First-principles data

With r2SCAN meta-GGA, we obtain for GeSi2O6 in #15 (T = 300 K) a lattice thermal conductivity along the a axis of 7.3 W/(m·K), a phonon thermal conductivity along b of 4.1 W/(m·K) and a lattice thermal conductivity along the c axis of 6.1 W/(m·K).

With r2SCAN+rVV10, we obtain for NbI3 in C2/c a conduction-band effective mass of 9.10 m_0.

Calculations on calcium gold phosphide (Ca2AuP) in #166 with r2SCAN+rVV10 yield an Au NQCC (absolute value) of 67.5 MHz and a highest-frequency Au NQR line of 33.7 MHz.

With r2SCAN meta-GGA, we obtain for Sb-121 Moessbauer spectrometry of strontium rhodium antimonide (Sr5Rh2Sb) in #140 a Sb isomer shift relative to InSb of 1.10 mm/s, an antimony nuclear quadrupole coupling e²Qq of -1.05 mm/s, a principal EFG component Vzz at the Sb site of 2.39 ×10²¹ V/m² and a ηQ(Sb) of 0.00.

Calculations on Sr2Pt3Al9 in Cmcm with r2SCAN meta-GGA yield a ηQ(Sr) of 0.34.

Calculations on an yttrium antisite on the copper site in yttrium copper antimonide (Y3Cu3Sb4) in #220 with HSE06 hybrid DFT (remark: further charges may be stable) yield a (+2/+1) defect level above the top of the valence band of 0.45 eV and a (+2/+1) defect level below the bottom of the conduction band of 0.18 eV.

With HSE06+SOC, we obtain for conduction electrons in lead zirconium titanium oxide (Pb2ZrTiO6) in #107 a peak thermoelectric power factor per relaxation time at 300 K of 6.6 ×10¹⁰ W/(m K² s), a peak thermoelectric power factor per relaxation time at 600 K of 21 ×10¹⁰ W/(m K² s) and a peak thermoelectric power factor per relaxation time at 900 K of 37 ×10¹⁰ W/(m K² s).

Calculations on Ruddlesden-Popper Sr4Ru3O10 in #139 with r2SCAN meta-GGA yield a spin-wave stiffness coefficient of 102 meV Å² and a micromagnetic exchange stiffness of 1.1 pJ/m.

With r2SCAN+rVV10 with HSE06 band edges, we obtain for I41/a BaWO4(001) on I4mm Pb2ZrTiO6(110) [perovskite (100)] (remark: this method missed its lab check) a conduction band offset Ec(BaWO4) − Ec(Pb2ZrTiO6) of 0.41 eV.

With HSE06+SOC, we obtain for hole transport in lanthanum palladium phosphide (LaPdP) in #194 an absolute Seebeck coefficient S(T = 900 K) at doping level N = 1e+19 cm⁻³ of -5 μV/K.

With r2SCAN with HSE06 band edges, we obtain for gadolinium replacing cadmium in Cd3O2S in #9 (4a (0.06, 0.23, 0.51), allowed μi giving the lowest defect ΔHf) (remark: further charges may be stable) a defect formation enthalpy with the Fermi energy at midgap of -0.37 eV.

With r2SCAN with HSE06 band edges, we obtain for an interstitial potassium atom in monoclinic HfO2 (at the defect's most favorable μ limit) (remark: further charges may be stable) a formation energy in the +1 charge state with the Fermi level at the valence band maximum of 1.63 eV and a formation energy in the 0 charge state with the Fermi level at the valence band maximum of 6.55 eV.

With r2SCAN meta-GGA, we obtain for intermetallic Pt5Cu2Au in #55 a principal EFG component Vzz at the Au site of -8.23 ×10²¹ V/m², a ηQ(Au) of 0.00, an Au NQCC (absolute value) of 109 MHz and a highest-frequency Au NQR line of 54.5 MHz.

Calculations on amorphous Ge37Sb14Te49 with r2SCAN with HSE06's shift (remark: a learned potential made the glass; this method failed a lab check: Tauc gap, between like materials) yield a calculated Eg (Tauc) of 0.464 eV.

Calculations on intermetallic Fe4Rh5Au in #123 with r2SCAN+SOC yield a MAE per unit volume of 0.58 MJ/m³, a magneto-crystalline anisotropy energy E_MCA of 0.13 meV per magnetic atom, a magnetocrystalline anisotropy field μ₀H_A of 0.94 T, a hardness parameter κ of 0.55 and a theoretical maximum energy product of 475 kJ/m³.

Calculations on the arsenic vacancy in SrZn2(AsO4)2 in #14 (crystallographic site 4e, x/a = 0.45, y/b = 0.7, z/c = 0.06) with r2SCAN with HSE06 band edges yield a (+3/+2) defect level above the top of the valence band of 0.75 eV and a (+3/+2) defect level below the bottom of the conduction band of 4.33 eV.

Calculations on barium lanthanum ruthenium oxide (Ba2LaRuO6) in #148 (T = 300 K) with r2SCAN meta-GGA yield a median phonon mean free path for heat conduction of 1.9 nm, a median phonon group velocity (heat-carrying modes) of 1.9 km s⁻¹ and a median heat-carrier lifetime of 1.1 ps.

With r2SCAN meta-GGA, we obtain for NaReBr6 in C2/m a spin-wave stiffness coefficient of 414 meV Å² and a micromagnetic exchange stiffness of 1.4 pJ/m.

Calculations on La3Fe2Ge2N3 in #139 with r2SCAN+SOC yield a MAE per unit volume of -0.013 MJ/m³ and a magneto-crystalline anisotropy energy E_MCA of -0.0067 meV per magnetic atom.

Calculations on the neutral niobium vacancy in niobium vanadium sulfide (Nb4VS8) in #194 (2b lattice site, (x, y, z) = (0, 0, 0.25), Nb-rich chemical potential limit) with r2SCAN meta-GGA yield a defect formation energy (no ionic relaxation) of 6.11 eV.

With r2SCAN+SOC, we obtain for Co4Ni2Rh3 in C2/m a MAE per unit volume of 0.31 MJ/m³, a magneto-crystalline anisotropy energy E_MCA of 0.035 meV per magnetic atom, a magnetocrystalline anisotropy field μ₀H_A of 0.60 T, a hardness parameter κ of 0.48 and a theoretical maximum energy product of 334 kJ/m³.

With r2SCAN meta-GGA, we obtain for CaVOS2 in #12 an electronic density of states at the Fermi level N(EF) of 0.13 per eV per atom.

Calculations on Sc4FeIr3 in I4/mmm with r2SCAN+SOC yield a local orbital moment on Fe for spin quantisation along the c axis of 0.026 μ_B.

With HSE06 hybrid DFT, we obtain for a copper antisite on the hafnium site in Cu2HfTe2Se in #12 a (-2/-3) defect level above the top of the valence band of 0.67 eV and a (-2/-3) defect level below the bottom of the conduction band of 0.22 eV.

With r2SCAN meta-GGA, we obtain for Sc3RuIr2Ge3 in Amm2 an Ir NQCC (absolute value) of 323 MHz and a highest-frequency Ir NQR line of 165 MHz.

Calculations on intermetallic MgPtCuAu in #47 with r2SCAN meta-GGA yield an Au NQCC (absolute value) of 290 MHz and a highest-frequency Au NQR line of 150 MHz.

Calculations on magnesium replacing gallium in Sr2GaSbO6 in #87 (at the defect's most favorable μ limit) with r2SCAN with HSE06 band edges yield a defect formation enthalpy with the Fermi energy at midgap of 0.11 eV.

Calculations on ScFe4Zn8 in I4/mmm with r2SCAN+SOC yield a MAE per unit volume of -0.55 MJ/m³ and a magneto-crystalline anisotropy energy E_MCA of -0.16 meV per magnetic atom.

Calculations on P43212 Cu2S(102) on R3m Sb2TeSe2(0001) with r2SCAN+rVV10 yield an interfacial dipole shift of 0.57 eV.

With r2SCAN meta-GGA, we obtain for intermetallic V6WFe in #38 a bulk/shear modulus ratio of 2.66.

With r2SCAN with HSE06 band edges, we obtain for chlorine replacing oxygen in Zr3SiO8 in #121 (most favourable growth environment for this defect, position 8i, (x, y, z) = (0.2, 0.2, 0.42)) (remark: further charges may be stable) a defect formation enthalpy with the Fermi energy at midgap of 0.67 eV.

Calculations on CaIn8 in I4/mmm with r2SCAN meta-GGA yield an E_above_hull of 50 meV per atom.